AM05 gives lithium aluminum disulfide (LiAlS₂) [R-3m, rhombohedral] (remark: without LO-TO splitting) a highest zone-center phonon frequency of 594 cm-1.

GFN1-xTB (tight binding) gives Sn₂Si₃Ge₃ [Pm, monoclinic] (+2% strain along [001], no Poisson relaxation) (remark: without LO-TO splitting) a highest zone-center phonon frequency of 354 cm-1.

MACE-MPA-0 (machine-learned potential) gives MgLu2SiO6 [I4/m] (remark: without LO-TO splitting) a highest zone-center phonon frequency of 802 cm-1.

MACE-MPA-0 (machine-learned potential) gives TiPdAl [P63/mmc] (remark: without LO-TO splitting) a highest zone-center phonon frequency of 297 cm-1.

rVV10 gives GeSbSe₃ [R-3, rhombohedral] (under uniaxial strain of +0.5% in the [1-100] direction) (remark: without LO-TO splitting) a highest zone-center phonon frequency of 294 cm-1.

HSE12 predicts that W2GaC [P63/mmc] (at 3 GPa) (remark: without LO-TO splitting) has a highest zone-center phonon frequency of 676 cm-1.

DFT-HSE06 predicts that La₂Ge₂S [R-3m, rhombohedral] (remark: without LO-TO splitting) has a highest zone-center phonon frequency of 226 cm-1.

EAM (force field) gives Au₂Pt [C2/m, monoclinic] (remark: without LO-TO splitting) a highest zone-center phonon frequency of 136 cm-1.